First-principles data

one He atom on free-standing monovacancy (V_C) graphene
functional: r2SCAN+rVV10
ΔZPE at the permeation transition state relative to the gas phase: 0.141 eV

Ne/h-BN (one atom on a free-standing monolayer with a single B vacancy)
functional: r2SCAN+rVV10
ΔZPE at the permeation transition state relative to the gas phase: 0.050 eV